Relaxed structures from a DFT study of Si on Al's site at the As core of the 90° Shockley partial in AlAs (F-43m)

They can include metastable forms and reference structures, such as a clean host or a free molecule. Learned potentials proposed many of the starting structures, and made any amorphous part.

The defect in the dipole's cell (Al287As288Si, charge +1), relaxed in r2SCAN:
576
Lattice="19.6482 -19.728 0.0167 22.0094 19.728 -0.0284 0 0 16.0645" pbc="T T T"
Al 22.733 -16.027 0.012
Al 18.01 -12.731 0.009
As 10.992 -10.264 0.022
As 17.982 -10.267 0.006
Al 27.201 -9.47 0.003
Al 20.305 -9.449 0.005
As 20.353 -6.986 0.001
As 27.225 -7.011 0.012
Al 29.514 -6.201 0.025
Al 8.613 -6.124 0.017
As 36.277 -3.797 -0.006
As 8.519 -3.668 0.018
As 22.793 -3.695 -0.001
As 29.61 -3.745 0.03
Al 3.816 -2.864 0.009
Al 18.211 -2.866 0.001
Al 25.108 -2.858 0.001
As 18.584 -0.424 -0.005
Al 1.1 0.416 0.012
Al 7.93 0.399 0.038
As 35.475 2.834 0.008
As 21.197 2.878 -0.004
Al 23.524 3.717 -0.006
Al 37.802 3.713 -0.016
Al 16.688 3.756 0
As 30.655 6.114 0.037
As 16.755 6.199 0.009
As 23.637 6.174 0
Al 19.052 7.002 0.002
Al 25.967 6.989 0.005
Al 32.991 6.976 0.003
As 19.067 9.454 0.008
As 26.002 9.452 0.001
Al 14.457 10.213 0.025
Al 21.369 10.283 -0.002
Al 28.329 10.281 0.012
As 21.322 12.743 -0.006
As 28.3 12.745 -0.005
Al 16.709 13.482 -0.008
Al 23.632 13.567 -0.011
As 23.512 16.026 -0.025
Al 18.887 16.83 -0.023
As 3.435 -0.418 0.07
Al 30.637 3.633 0.096
As 14.407 12.662 0.063
Al 31.928 -3.011 0.24
Al 13.977 0.615 0.252
As 32.478 -0.607 0.744
Al 11.652 0.603 1.36
As 34.779 -0.615 1.75
As 12.261 -3.574 1.858
As 28.853 -0.474 1.944
Al 24.372 0.432 1.937
As 10.97 2.931 1.921
As 16.977 -16.842 2.012
Al 19.292 -16.014 2.017
As 19.174 -13.557 2.015
As 26.063 -13.53 1.991
Al 14.482 -12.756 2.019
Al 21.486 -12.739 2.014
As 14.479 -10.275 2.013
As 21.451 -10.278 2.011
As 28.335 -10.284 2.001
Al 23.755 -9.452 2.014
Al 30.645 -9.528 2.01
Al 9.832 -9.396 2.034
Al 16.817 -9.444 2.016
As 30.641 -7.091 2.002
As 16.863 -6.975 2.019
As 23.79 -6.993 2.01
As 9.845 -6.904 2.023
Al 19.201 -6.158 2.012
Al 26.092 -6.183 2.017
Al 12.196 -6.058 1.953
As 5.031 -3.671 2.026
As 19.334 -3.695 2.019
As 26.197 -3.722 2.003
Al 35.154 -3.045 2.019
Al 21.669 -2.858 2.006
Al 28.498 -2.928 2.029
Al 14.703 -2.813 1.987
As 22.025 -0.409 1.987
Al 17.547 0.411 2.034
Al 39.321 0.435 1.967
As 4.225 2.867 1.999
As 17.769 2.872 2.009
As 24.697 2.879 1.992
Al 34.202 3.593 2.02
Al 6.489 3.748 1.963
Al 20.07 3.706 2.01
Al 27.063 3.681 2.001
Al 13.232 3.799 1.969
As 27.145 6.149 2.008
As 34.152 6.087 2.002
As 13.29 6.241 2.001
As 20.179 6.166 2.011
Al 8.711 7 1.959
Al 15.602 6.987 2.014
Al 22.488 7.001 2.01
Al 29.49 6.964 2.049
As 15.607 9.434 2.031
As 29.518 9.449 2.02
As 22.522 9.462 2.009
Al 17.905 10.252 2.015
Al 24.84 10.289 2.008
As 17.855 12.707 2.012
As 24.809 12.754 2.001
Al 20.151 13.547 2
Al 27.132 13.594 2.005
As 20.036 16.006 1.987
Al 22.326 16.848 1.982
As 21.986 19.303 1.983
Al 32.931 -6.306 2.123
Al 7.358 -2.793 2.059
As 15.273 -0.418 2.066
Al 4.643 0.42 2.054
As 7.022 -0.344 2.179
As 31.768 2.785 2.153
As 32.894 -3.871 2.269
Al 31.082 0.419 2.478
As 11.796 -0.387 3.676
Al 11.203 -2.76 3.928
As 38.114 -0.423 3.917
Al 27.703 0.421 3.899
Al 35.742 0.424 3.887
Al 9.865 3.777 3.95
As 20.441 -16.853 4.022
Al 22.744 -16.028 4.026
As 15.679 -13.563 4.022
As 22.628 -13.57 4.021
Al 18.007 -12.738 4.022
Al 24.926 -12.75 4.015
As 10.995 -10.271 4.035
As 17.982 -10.276 4.02
As 24.882 -10.295 4.016
Al 20.302 -9.455 4.019
Al 27.182 -9.503 4.009
Al 13.321 -9.396 4.014
As 27.187 -7.06 4.016
As 20.346 -6.994 4.018
As 13.344 -6.907 3.993
Al 29.497 -6.341 4.024
Al 22.657 -6.161 4.016
Al 15.705 -6.12 4.027
Al 8.687 -6.006 4.034
As 29.497 -3.922 4.01
As 36.284 -3.773 4.048
As 15.806 -3.653 4.036
As 22.788 -3.702 4.011
As 8.716 -3.49 4.038
Al 3.793 -2.875 4.024
Al 18.187 -2.851 4.024
Al 25.1 -2.874 4.007
As 3.441 -0.423 4.016
As 25.405 -0.421 3.977
Al 1.123 0.421 3.997
Al 14.09 0.396 4.038
Al 20.921 0.423 4.028
As 28.217 2.841 4.033
As 14.322 2.873 3.965
As 21.213 2.876 4.012
As 35.454 2.863 4.008
As 7.564 3.011 3.997
Al 16.62 3.689 4.007
Al 23.539 3.713 4.004
Al 37.799 3.705 3.986
As 16.719 6.15 4.021
As 9.857 6.226 3.96
As 23.652 6.176 4.011
Al 12.151 7.014 4.008
Al 19.022 6.973 4.016
Al 25.981 7 4.014
Al 32.995 6.967 4.018
As 19.049 9.431 4.019
As 12.145 9.456 4.018
As 26.026 9.472 4.012
Al 14.461 10.205 4.048
Al 21.353 10.269 4.015
Al 28.357 10.321 4.021
As 21.306 12.729 4.009
As 28.362 12.808 4.007
Al 16.717 13.498 4.033
Al 23.617 13.557 4.005
As 23.496 16.015 3.992
Al 18.882 16.852 3.985
As 18.582 -0.409 4.08
Al 30.625 3.634 4.149
As 30.651 6.113 4.081
As 14.441 12.643 4.091
Al 31.705 -3.039 4.269
Al 8.045 0.61 4.271
As 31.191 -0.623 4.803
Al 10.367 0.6 5.382
As 28.88 -0.618 5.779
As 34.808 -0.478 5.925
Al 39.302 0.423 5.935
As 10.98 2.935 5.936
As 16.958 -16.851 6.024
Al 19.281 -16.025 6.029
As 19.165 -13.565 6.032
As 26.061 -13.529 6.037
Al 14.517 -12.717 6.031
Al 21.479 -12.747 6.03
As 21.443 -10.286 6.029
As 28.336 -10.283 6.016
As 14.496 -10.248 6.019
Al 23.747 -9.463 6.02
Al 30.641 -9.508 6.044
Al 9.833 -9.399 6.042
Al 16.831 -9.436 6.027
As 16.876 -6.974 6.023
As 23.775 -7.007 6.026
As 9.844 -6.908 6.038
Al 19.211 -6.158 6.028
Al 26.078 -6.213 6.017
Al 12.193 -6.058 6.021
As 26.158 -3.763 6.023
As 5.008 -3.702 6.023
As 19.343 -3.701 6.021
As 12.252 -3.571 6.022
Al 28.462 -3.035 5.998
Al 21.677 -2.863 6.022
Al 35.13 -2.94 6.036
Al 7.323 -2.81 6.029
As 22.042 -0.417 6.028
Al 24.356 0.444 6.004
As 4.215 2.872 6.024
As 17.745 2.867 6.018
As 24.683 2.889 6.02
Al 6.489 3.747 6.03
Al 13.264 3.731 5.983
Al 20.06 3.695 6.015
Al 27.035 3.703 6.021
As 13.285 6.189 6.006
As 20.172 6.158 6.021
As 27.137 6.166 6.03
As 34.2 6.166 6.025
Al 8.713 6.995 5.979
Al 15.591 6.971 6.032
Al 22.485 6.99 6.018
As 22.518 9.452 6.02
As 29.514 9.465 6.036
Al 17.905 10.237 6.03
Al 24.837 10.276 6.019
As 17.864 12.689 6.033
As 24.799 12.738 6.01
Al 20.152 13.552 6.017
Al 27.121 13.571 6.009
As 20.036 16.016 5.997
Al 22.328 16.856 5.998
As 22.003 19.315 5.972
As 30.639 -7.067 6.068
Al 32.94 -6.297 6.11
Al 14.664 -2.791 6.062
As 6.748 -0.411 6.103
Al 4.475 0.41 6.062
Al 17.378 0.419 6.072
Al 34.279 3.705 6.05
Al 29.478 6.987 6.066
As 15.603 9.421 6.055
As 32.911 -3.858 6.194
As 14.993 -0.344 6.184
As 31.946 2.839 6.173
Al 32.599 0.464 6.484
As 10.222 -0.406 7.681
Al 10.838 -2.785 7.936
Al 27.944 0.412 7.919
Al 35.966 0.404 7.884
As 20.432 -16.854 8.04
Al 22.733 -16.027 8.043
As 15.683 -13.554 8.042
As 22.631 -13.563 8.039
Al 18.011 -12.73 8.043
Al 24.92 -12.708 8.03
As 17.983 -10.267 8.04
As 24.894 -10.255 8.03
Al 27.201 -9.469 8.017
Al 13.328 -9.423 8.032
Al 20.305 -9.448 8.039
As 13.371 -6.951 8.009
As 20.354 -6.985 8.043
As 27.226 -7.01 8.028
Al 22.673 -6.158 8.04
Al 8.613 -6.123 8.049
Al 15.721 -6.144 8.032
As 36.275 -3.796 8.025
As 8.519 -3.668 8.05
As 15.853 -3.688 8.027
As 22.796 -3.695 8.035
As 29.612 -3.746 8.044
Al 3.816 -2.864 8.041
Al 18.211 -2.866 8.033
Al 25.111 -2.857 8.018
As 18.584 -0.424 8.025
As 25.562 -0.416 7.955
As 38.265 -0.434 7.974
Al 1.1 0.416 8.044
Al 20.899 0.427 8.013
As 35.476 2.836 8.04
As 7.628 2.877 8.011
As 21.198 2.878 8.027
As 28.248 2.852 8.009
As 14.404 3.016 8.014
Al 23.525 3.717 8.025
Al 37.803 3.713 8.017
Al 9.884 3.76 7.951
Al 16.688 3.756 8.03
As 9.854 6.207 7.981
As 16.755 6.199 8.038
As 23.637 6.174 8.031
Al 12.155 6.988 8.018
Al 19.052 7.002 8.033
Al 25.967 6.989 8.038
Al 32.992 6.977 8.036
As 12.145 9.442 8.034
As 19.067 9.454 8.038
As 26.002 9.452 8.033
Al 21.369 10.283 8.029
Al 28.329 10.281 8.044
As 21.322 12.743 8.023
As 28.3 12.746 8.026
Al 16.709 13.484 8.037
Al 23.632 13.567 8.02
As 23.512 16.026 8.008
Al 18.886 16.83 8.009
As 10.992 -10.263 8.055
Al 29.515 -6.202 8.054
As 3.435 -0.418 8.103
Al 7.93 0.399 8.07
Al 30.638 3.636 8.132
As 30.655 6.117 8.072
Al 14.456 10.214 8.066
As 14.406 12.664 8.118
Al 31.928 -3.009 8.254
Al 13.977 0.615 8.282
As 32.481 -0.607 8.771
Al 11.652 0.602 9.392
As 34.78 -0.612 9.782
As 12.261 -3.575 9.89
As 16.979 -16.84 10.044
Al 19.295 -16.012 10.049
As 19.177 -13.554 10.048
As 26.063 -13.528 10.022
Al 21.489 -12.736 10.046
As 14.479 -10.275 10.046
As 21.458 -10.274 10.045
As 28.332 -10.288 10.022
Al 23.763 -9.45 10.041
Al 16.816 -9.444 10.049
Al 19.198 -6.157 10.047
Al 26.113 -6.168 10.019
Al 12.195 -6.058 9.985
As 26.193 -3.715 10.036
Al 35.161 -3.039 10.05
Al 21.667 -2.855 10.036
Al 28.495 -2.95 10.031
Al 14.703 -2.814 10.018
As 28.856 -0.493 9.984
As 22.023 -0.406 10.019
Al 24.368 0.434 9.966
Al 39.323 0.436 10
As 4.226 2.868 10.03
As 10.97 2.93 9.952
As 17.769 2.871 10.039
As 24.696 2.88 10.024
Al 6.489 3.749 9.995
Al 20.07 3.706 10.04
Al 27.061 3.682 10.035
Al 13.235 3.79 10.002
As 27.144 6.149 10.042
As 34.151 6.086 10.035
As 13.297 6.23 10.035
As 20.18 6.165 10.041
Al 8.713 6.991 9.988
Al 15.607 6.981 10.047
Al 22.488 7.001 10.041
As 22.523 9.463 10.039
Al 17.913 10.25 10.047
Al 24.841 10.29 10.04
As 17.866 12.705 10.047
As 24.81 12.754 10.032
Al 20.159 13.548 10.033
Al 27.133 13.594 10.036
As 20.038 16.007 10.018
Al 22.327 16.85 10.015
As 21.988 19.305 10.017
Al 14.482 -12.756 10.052
Al 30.638 -9.548 10.067
Al 9.831 -9.396 10.067
As 30.613 -7.072 10.107
As 16.861 -6.975 10.053
As 23.813 -6.991 10.055
As 9.844 -6.904 10.055
As 5.031 -3.67 10.058
As 19.332 -3.694 10.052
Al 7.358 -2.792 10.091
As 15.273 -0.419 10.095
Al 4.644 0.421 10.086
Al 17.546 0.41 10.064
Al 34.202 3.591 10.052
Al 29.488 6.965 10.082
As 15.615 9.428 10.063
As 29.517 9.449 10.053
Al 32.945 -6.292 10.179
As 7.023 -0.344 10.211
As 31.767 2.78 10.188
As 32.894 -3.863 10.293
Al 31.085 0.41 10.506
As 11.796 -0.388 11.708
As 38.115 -0.423 11.949
Al 27.698 0.414 11.927
Al 35.743 0.424 11.919
Al 24.937 -12.738 12.047
As 24.9 -10.272 12.049
Al 27.215 -9.52 12.042
Al 13.319 -9.397 12.046
As 20.351 -6.992 12.05
As 27.252 -7.038 12.049
As 13.341 -6.908 12.026
Al 22.662 -6.157 12.048
As 22.785 -3.699 12.044
Al 25.093 -2.868 12.039
Al 11.203 -2.76 11.96
As 3.442 -0.422 12.048
As 25.398 -0.418 12.009
Al 1.125 0.425 12.029
As 14.325 2.865 11.997
As 21.211 2.878 12.045
As 35.455 2.863 12.04
As 7.564 3.011 12.029
Al 16.623 3.684 12.039
Al 23.537 3.714 12.036
Al 37.8 3.706 12.018
Al 9.866 3.773 11.982
As 9.858 6.224 11.992
As 23.651 6.177 12.043
Al 12.157 6.996 12.04
Al 19.027 6.97 12.048
Al 25.98 7.002 12.046
As 12.16 9.44 12.05
As 26.025 9.474 12.044
Al 21.358 10.269 12.047
As 21.314 12.729 12.041
As 28.362 12.808 12.04
Al 23.622 13.558 12.037
As 23.497 16.016 12.025
Al 18.886 16.853 12.017
As 20.446 -16.847 12.055
Al 22.749 -16.021 12.058
As 15.68 -13.562 12.054
As 22.637 -13.56 12.053
Al 18.009 -12.736 12.054
As 10.994 -10.273 12.067
As 17.984 -10.274 12.052
Al 20.305 -9.454 12.051
Si 29.501 -6.319 12.059
Al 15.701 -6.119 12.059
Al 8.687 -6.006 12.066
As 29.499 -3.965 12.054
As 36.286 -3.773 12.08
As 15.804 -3.653 12.068
As 8.715 -3.49 12.071
Al 3.795 -2.874 12.056
Al 18.185 -2.849 12.056
As 18.58 -0.408 12.112
Al 14.092 0.391 12.07
Al 20.918 0.425 12.06
As 28.216 2.834 12.065
As 16.724 6.145 12.053
As 30.65 6.109 12.114
Al 32.993 6.965 12.051
As 19.055 9.428 12.051
Al 14.476 10.195 12.08
Al 28.356 10.322 12.053
As 14.458 12.634 12.123
Al 16.735 13.5 12.065
Al 30.623 3.629 12.181
Al 31.731 -3.057 12.304
Al 8.045 0.61 12.303
As 31.186 -0.648 12.827
Al 10.368 0.599 13.415
As 28.873 -0.644 13.799
As 30.61 -7.052 14.032
As 23.796 -7.006 14.045
As 34.808 -0.481 13.956
Al 24.351 0.446 14.038
Al 39.303 0.424 13.968
As 10.98 2.934 13.969
Al 13.267 3.721 14.015
Al 20.06 3.695 14.049
As 13.292 6.178 14.037
Al 8.715 6.985 14.014
As 24.8 12.739 14.044
Al 20.161 13.553 14.048
Al 27.122 13.572 14.042
As 20.038 16.016 14.029
Al 22.33 16.857 14.03
As 22.004 19.316 14.004
As 16.96 -16.85 14.056
Al 19.283 -16.023 14.062
As 19.168 -13.563 14.064
As 26.06 -13.528 14.07
Al 14.515 -12.719 14.063
Al 21.483 -12.745 14.063
As 21.449 -10.283 14.06
As 28.333 -10.289 14.059
As 14.494 -10.25 14.051
Al 23.754 -9.462 14.057
Al 30.634 -9.53 14.054
Al 9.832 -9.4 14.074
Al 16.829 -9.437 14.059
As 16.874 -6.975 14.053
As 9.844 -6.909 14.071
Al 32.953 -6.286 14.12
Al 19.207 -6.157 14.057
Al 26.097 -6.199 14.08
Al 12.192 -6.059 14.054
As 26.15 -3.757 14.056
As 5.008 -3.701 14.056
As 19.341 -3.7 14.053
As 12.251 -3.571 14.055
Al 28.454 -3.055 14.067
Al 21.674 -2.86 14.055
Al 35.139 -2.94 14.07
Al 7.323 -2.809 14.062
Al 14.664 -2.792 14.096
As 6.749 -0.411 14.135
As 22.038 -0.415 14.06
Al 4.476 0.411 14.094
Al 17.377 0.419 14.106
As 4.216 2.874 14.057
As 17.745 2.866 14.053
As 24.68 2.89 14.052
Al 6.489 3.748 14.062
Al 27.032 3.705 14.05
Al 34.275 3.698 14.082
As 20.173 6.157 14.056
As 27.135 6.167 14.06
As 34.197 6.161 14.057
Al 15.596 6.964 14.063
Al 22.485 6.99 14.051
Al 29.477 6.987 14.097
As 15.612 9.414 14.087
As 22.519 9.452 14.053
As 29.513 9.464 14.068
Al 17.913 10.235 14.061
Al 24.837 10.277 14.052
As 17.876 12.687 14.063
As 32.916 -3.857 14.239
As 14.993 -0.345 14.218
As 31.943 2.824 14.201
Al 32.595 0.446 14.516
As 10.222 -0.406 15.714
Al 27.938 0.414 15.948
Al 35.964 0.402 15.919
As 13.371 -6.951 16.041
Al 10.839 -2.785 15.969
As 25.559 -0.417 15.985
As 38.263 -0.434 16.005
Al 20.899 0.427 16.048
As 7.628 2.876 16.043
As 28.247 2.852 16.033
As 14.404 3.016 16.05
Al 9.884 3.759 15.984
As 9.854 6.207 16.017
Al 12.155 6.987 16.037
As 12.146 9.44 16.044
As 20.432 -16.855 16.072
As 15.682 -13.554 16.074
As 22.631 -13.564 16.072
Al 24.92 -12.709 16.066
As 24.894 -10.256 16.067
Al 13.328 -9.424 16.064
Al 22.672 -6.159 16.063
Al 15.721 -6.144 16.064
As 15.853 -3.688 16.06
